DFT results

When interstitial hydrogen at the (101) twin boundary in NiSi (MnP structure type) (Γ = 1/1.01 atoms/nm²) is calculated with RPBE (remark: not checked against measurements; the fracture surfaces are metastable), the solute-induced change in the work of separation per solute atom in the Rice-Wang model, solute staying where cleavage leaves it (negative = embrittling) is -0.51 eV.
When a full inhibitor layer of pyridine (bound by pyridine → pyridine*) on amorphous Al2O3 with 7.2 OH per nm² (1.11 nm² cell, 0.9 molecules per nm²) is calculated with transition-state theory on HSE06-D3(BJ)//r2SCAN+rVV10 (remark: r2SCAN+rVV10 missed its lab check on layers' densities and losses; one more molecule would fit; one patch of a glass that a learned potential made; the slab has a lower form), the log10 of the rate coefficient for molecular desorption in s⁻¹ at 150 °C is 1.6, the log10 of the rate coefficient for molecular desorption in s⁻¹ at 250 °C is 4.6, the log10 of the rate coefficient for molecular desorption in s⁻¹ at 350 °C is 6.6 and the log10 of the rate coefficient for molecular desorption in s⁻¹ at 450 °C is 8.0.
When the reaction Ru(tmm)(CO)3 → Ru(tmm)(CO)2* + CO (Ru(tmm)(CO)3 = tricarbonyl(trimethylenemethane)ruthenium) at a full inhibitor layer of pyridine (bound by pyridine + H* → C5H6N*; 1.4 per nm²) on amorphous TiO2 with 4.1 OH per nm² (1.46 nm² cell, gas at 10 Pa) is calculated with transition-state theory on rev-vdW-DF2//r2SCAN+rVV10 (remark: not checked against measurements; an unconfirmed saddle; one patch of a glass that a learned potential made; the reference layer relaxed to a lower form; the separated products may be too high; with estimated vibrations), the base-10 logarithm of the per-site net rate in s⁻¹ at 150 °C, assuming no competing reactions is -14.9, the base-10 logarithm of the per-site net rate in s⁻¹ at 250 °C, assuming no competing reactions is -12.2 and the base-10 logarithm of the per-site net rate in s⁻¹ at 350 °C, assuming no competing reactions is -10.4.
We ran HSE06-D3(BJ)//r2SCAN+rVV10 on the etch step (*Si)CF3 + HF(g) → *SiF + CHF3(g) (HF breaking the last C-Si back bond; once the site has reacted with 2 F2; C in place of the reacting Si atom) on Si(100)-(2×1), with one F on each dimer atom (1.18 nm² cell) (remark: its k-points omit Γ, so the gap may be too wide) and found that its computed pre-reaction bandgap of the thin slab with surface states is 2.06 eV, its highest occupied level of the slab relative to the vacuum level before reaction is -7.23 eV, its lowest unoccupied level of the slab relative to the vacuum level before reaction is -5.17 eV and its computed band gap of the thin slab at the transition state, including surface states is 1.87 eV.